First-principles data

compound; symmetry; method; remark; heat of formation [eV atom⁻¹]; experimental value
Sr2RuNbO6; P4/mmm, no. 123; GGA-PBEsol; -; -2.49; -
ReAg2Cl6; R-3, no. 148; LDA; "not the ground state; doubtful: it includes the strain energy of another functional's geometry"; -0.63; -
TiN (titanium nitride); P63/mmc, no. 194; LDA; -; -1.85; TiN (NaCl type, Fm-3m): formation enthalpy -81 kcal/mol
AlNbO4 (aluminum niobate); P-4m2, no. 115; optB88-vdW; -; -2.98; -